Crystal  Symmetry  Method  Theoretical Eg^dir − Eg (optimally tuned hybrid) [eV]
trigonal BiSr2BaI3  P3121  an optimally tuned hybrid (PBE-based, with a spin-orbit correction)  0.00